6H-SiC (space group P63mc), started as P63mc (form 2) | rev-vdW-DF2 | shear modulus (Hill average) 187.5 GPa | Young's modulus (Hill average) 435.8 GPa | energy relative to the P-6m2 structure -530.9 meV/atom | Poisson's ratio (Hill average) 0.162 | Vickers hardness (empirical estimate) 28.31 GPa [measured: shear modulus 183 GPa (α (mainly 6H), ceramic, pressureless sintered with B, residual graphite, density 3.163 g/cm3, ultrasonic wave speeds), Young's modulus 410 GPa (α (mainly 6H), ceramic, 99.3% dense, sintered with 3700 ppm B, minor graphite), Poisson's ratio 0.17 (6H), Knoop hardness 2480 kgf/mm² (6H)]
TaVN2 (space group No. 156) | TPSS | density of states within about 0.4 eV of the Fermi level 0.553 states/eV per atom
ordered W0.5Mo0.5N (space group No. 164), +4.5% shear, axes [0001] and [1-100] | MACE-MPA-0 (machine-learned potential) | energy relative to the unstrained cell 13.42 meV/atom | shear stress 9.577 GPa
Heusler TiCo2Mn (space group Fm-3m) | PBE | volume 12.5 Å³ per atom